First-principles data

| crystal | case | theory | remark | Fermi-referenced C 1s XPS binding energy calibrated to a single measured peak [eV] |
|---|---|---|---|---|
| pristine iridium (111) substrate | C atom (bonded to 3 H and Ga; C-Ga 1.95 Å; one of 2 alike) of intact adsorbed GaMe3, adsorbed at an areal density of 0.98/nm² | PBEsol ΔSCF on r2SCAN+rVV10 geometries | its lab check passed, but had no case like this; at best metastable, as a reacted form is lower | 283.49 |